First-principles data

We ran r2SCAN on the interface between Y₃Au₂ and SiGe(001) and found that its interface energy is -0.95 J/m².
We ran r2SCAN+rVV10 on P4/mmm MnPt(001) on I-42m Ag2ZnSnS4(001) and found that its shortest distance across is 2.47 Å and its interface dipole is 0.70 eV.
We ran r2SCAN with HSE06 band edges on the interface between vanadium aluminum carbide and cadmium sulfide (0001) (remark: this method failed its lab check) and found that its electron barrier is -0.11 eV and its hole barrier is 2.27 eV.
When crystalline Mo₃TaN₄ on top of a-Al₂O₃, with 7 interfacial O atoms per nm² is calculated with r2SCAN with HSE06 band edges (remark: a learned potential made the glass; doubtful), the hole barrier is 2.54 eV.
We ran r2SCAN+rVV10 with HSE06 band edges on Ta₂Se/monolayer hafnium disulfide (remark: this method failed a lab check: a barrier's change between two contacts, against spectra) and found that its electron barrier is 0.229 eV and its hole barrier is 1.824 eV.
When the yttrium tetraboride (100)/hexaindium heptasulfide (101) interface is calculated with r2SCAN+rVV10 (remark: this method failed a lab check: work of separation), the work of separation is 1.78 J/m².
When HfC on Ge(111) is calculated with r2SCAN, the interface energy is 0.96 J/m².
We ran r2SCAN on a-La₀.₈Mg₀.₂O₁.₀₂N₀.₂₅ on a gallium nitride substrate (remark: a learned potential made the glass) and found that its insulator density is 5.625 g/cm³ and its insulator's optical permittivity is 4.624.